First-principles data

UFr4S5 [I4] | r2SCAN+rVV10 shifted to the HSE06 gap | refractive index extrapolated to infinite wavelength 2.11 | electronic contribution to the dielectric constant 4.44 | index of refraction at 589 nm 2.29 | double refraction at long wavelengths 0.128 | birefringence (λ = 589 nm) 0.186 | photon energy at which the direct absorption coefficient reaches 1 μm⁻¹ 2.45 eV
Ge5Te4Se [I4/mmm] | HSE06 + spin-orbit coupling | minimum electron effective mass m*e,min over all directions 0.084 mₑ | conduction-band effective mass along the heaviest axis 0.22 mₑ | electron DOS mass mde 0.48 mₑ | effective conduction band density of states (300 K) 8.5e+18 per cm³ | mh 0.034 mₑ | smallest eigenvalue of the hole effective mass tensor 0.032 mₑ
K3Y3ZrS8 [R-3m] | r2SCAN+rVV10 shifted to the HSE06 gap | refractive index extrapolated to infinite wavelength 2.21 | electronic contribution to the dielectric constant 4.87 | index of refraction at 589 nm 2.34 | double refraction at long wavelengths 0.149 | birefringence (λ = 589 nm) 0.198 | Abbe coefficient 11
Cs2MgMnH6 [P-3m1] | r2SCAN shifted to the HSE06 gap | refractive index extrapolated to infinite wavelength 1.77 | electronic contribution to the dielectric constant 3.12 | index of refraction at 589 nm 1.82 | double refraction at long wavelengths 0.055 | birefringence (λ = 589 nm) 0.074 | photon energy at which the direct absorption coefficient reaches 1 μm⁻¹ 3.13 eV
L21 AlCrRu2 | r²SCAN | magnetic moment per atom 0.00 Bohr magnetons per atom
IrFe6Ge [R-3m] | r²SCAN | number of electrons in occupied 3d states per Fe atom 6.7 | EF-referenced center of mass of the occupied Fe 3d partial DOS -2.85 eV | number of electrons in occupied 5d states per Ir atom 8.1 | EF-referenced center of mass of the occupied Ir 5d partial DOS -3.52 eV | number of electrons in occupied 4s states per Ge atom 1.5 | EF-referenced center of mass of the occupied Ge 4s partial DOS -9.98 eV
FeAsP [Pmn2_1], 57Fe Mössbauer resonance | r²SCAN | Fe isomer shift δ (vs. α-Fe) 0.14 mm/s | quadrupole splitting (QS) at the Fe site 1.94 mm/s | electric field gradient Vzz at Fe 10.2 ×10²¹ V/m² | Fe-site field-gradient asymmetry parameter 0.96
Zr3ScN [Pm-3m] | r²SCAN | cell volume per atom 19.1 Å3/atom
FeRh5Ga4 [P4/mmm] | r²SCAN | number of electrons in occupied 4p states per Ga atom 2.1 | EF-referenced center of mass of the occupied Ga 4p partial DOS -4.88 eV
AlGa2Zr2 [P4/mbm] | r²SCAN | number of electrons in occupied 3p states per Al atom 2.2 | EF-referenced center of mass of the occupied Al 3p partial DOS -3.53 eV
VBaAs2O8 [P2_1/c] | r2SCAN+U | 11 component of the elastic stiffness tensor in Voigt notation 72.7 GPa | 12 component of the elastic stiffness tensor in Voigt notation 27.6 GPa | 13 component of the elastic stiffness tensor in Voigt notation 26.6 GPa | 22 component of the elastic stiffness tensor in Voigt notation 85.9 GPa | 23 component of the elastic stiffness tensor in Voigt notation 42.4 GPa | 33 component of the elastic stiffness tensor in Voigt notation 110 GPa
Al8Cu4Hf [I4/mmm] | r²SCAN | K0 126 GPa